Computed values

[harmonic transition-state theory on RPBE//rev-vdW-DF2] reaction Al(CH3)3* → Al(CH3)2* + CH3* on Al/Ni-terminated NiAl(110) precovered with 2.4 dmap per nm², 1.64 nm² cell, dmap: 1-dimethylamino-2-propoxide (remark: the layer has a lower arrangement that the search missed; the saddle has no imaginary mode on a rigid slab; the reactant is unbound in this method, so this means little): log10 of the forward rate constant in s⁻¹ (200 °C) = -1.1, log10 of the forward rate constant in s⁻¹ (300 °C) = 0.8, log10 of the forward rate constant in s⁻¹ (400 °C) = 2.1
[rev-vdW-DF2] dissociation of adsorbed SiCl₃N(C(CH₃)(NCH(CH₃)₂))(CH(CH₃)₂) into adsorbed iPr-amd and adsorbed SiCl₃ on the Ni/Si-terminated NiSi(010) surface (axes b < a < c), iPr-amd: N,N'-diisopropylacetamidinate (remark: not checked against measurements; a lower, chelated state may have been missed): reaction energy (each species adsorbed separately) = -1.43 eV
[optB86b-vdW on r²SCAN geometries] MoSi₂ [I4/mmm], gallium-for-molybdenum substitution (Ga_Mo), rich limits set by the pure elements or spontaneous vacancies, ignoring other compounds (remark: not checked against measurements; may not be converged with the cell's size): solution energy (Mo-rich, Ga from bulk Ga) = 4.38 eV, solution energy (Si-rich, Ga from bulk Ga) = 3.01 eV
[transition-state theory on ωB97M-V//r²SCAN+rVV10] amorphous AlOF, ligand transfer F* + SiBr4 → Br* + SiFBr3, which hands Br to a top Al atom (originally bonded to 4 F and 2 O), 1.39 nm² cell (remark: r2SCAN+rVV10 missed its lab check on barriers; a lower path may exist; one site of one small amorphous model; the barrier may be largely the molecule's release from another site; the starting site has a lower form): log10 of the rate of crossing the barrier in s⁻¹ (from the gas at 1 Torr, per free site, 150 °C) = -8.7, log10 of the rate of crossing the barrier in s⁻¹ (from the gas at 1 Torr, per free site, 250 °C) = -7.0, log10 of the rate of crossing the barrier in s⁻¹ (from the gas at 1 Torr, per free site, 350 °C) = -5.9, log10 of the rate constant of crossing the barrier in s⁻¹ (from the adsorbed state, 150 °C) = -4.0, log10 of the rate constant of crossing the barrier in s⁻¹ (from the adsorbed state, 250 °C) = -1.0, log10 of the rate constant of crossing the barrier in s⁻¹ (from the adsorbed state, 350 °C) = 1.1